First-principles data

InGaZnO₄ in a low-density amorphous state at 4.75 g/cm³, O atom (bonded to 2 In and 2 Ga; 3.35 Å from the defect) at an O vacancy (charge 0; the missing O was bonded to 1 In, 1 Ga and 1 Zn; nearest metals In at 1.7 Å, Ga at 1.7 Å, Zn at 2.4 Å, Ga at 3.0 Å and Zn at 3.7 Å) by LAK on r2SCAN geometries (remark: such values missed their lab check; a learned potential made the glass) → ¹⁷O NMR quadrupolar coupling parameter C_Q 3.80 MHz